Calculated properties

TiO2 (P3_121, #152), P atom occupying an O lattice site, site fraction 1/18
functional: DFT-PBE
substitution energy: 5.66 eV

NaCuO2 (C2/m), Zn substituting for Cu, 1 in 6
functional: PET-MAD-S 1.6+D3(BJ) (machine-learned potential)
substitution energy: -0.50 eV

TaNbW2S8 (Pmm2), Bi substituting for W (site 2 of 2), 1 in 4
functional: rev-vdW-DF2
remark: doubtful: it includes the strain energy of another functional's geometry
substitution energy: 4.93 eV

Zn2PBr (P3m1), Te substituting for P, 1 in 9
functional: PET-MAD-S 1.6 (machine-learned potential)
substitution energy: 0.21 eV

B2 ScAl (Pm-3m), In substituting for Al, 1 in 16
functional: DFT-r2SCAN
substitution energy: 0.11 eV

SnBiSbSe4, Cd atom occupying a Bi lattice site in a sheet, site fraction 1/4
functional: DFT-PBEsol
substitution energy: 0.33 eV

ordered Hg0.4Zn0.6S (Cm, #8), N atom occupying a S lattice site (site 2 of 5), site fraction 1/15
functional: PET-OMAD-S+D3(BJ) (machine-learned potential)
substitution energy: 2.90 eV

HfZrSe3S3 (Pm), P substituting for S (site 3 of 3), 1 in 12
functional: DFT-PBE
remark: doubtful: it includes the strain energy of another functional's geometry
substitution energy: 2.32 eV

GeSiO4 (C2221), Fe substituting for Si, 1 in 4
functional: DFT-PBE
remark: doubtful: it includes the strain energy of another functional's geometry
substitution energy: 5.60 eV

tetragonal LaOCl (P4/nmm, #129), As atom occupying an O lattice site, site fraction 1/8
functional: SevenNet-l3i5+D3(BJ) (machine-learned potential)
substitution energy: 8.02 eV

WMoCuAl5 (P4/mmm, #123), Ni atom occupying a Cu lattice site, site fraction 1/4
functional: SevenNet-0 (machine-learned potential)
substitution energy: -0.30 eV

ThRh2Si2 (I4/mmm, #139), Bi atom occupying a Si lattice site, site fraction 1/10
functional: DFT-PBEsol
substitution energy: 2.65 eV

Ga2AlN2As (P3m1), O substituting for N (next to 4 Ga), 1 in 8
functional: DFT-PBEsol
substitution energy: -1.25 eV

KMgP (Cmme, #67), Ca atom occupying a K lattice site, 1 in every 8, with -4.5% equibiaxial strain parallel to (110) in the ordered crystal's frame
functional: DFT-PBE
remark: doubtful: it includes the strain energy of another functional's geometry
substitution energy: 0.70 eV

NbWS2Te2 (P-6m2, #187), Ga atom occupying a W lattice site, site fraction 1/4
functional: rev-vdW-DF2
remark: doubtful
substitution energy: 1.17 eV

ordered Ga0.5Al0.5N (Cm, #8), Ge atom occupying a Ga lattice site (site 1 of 3), site fraction 1/9
functional: MACE-MPA-0 (machine-learned potential)
substitution energy: 0.93 eV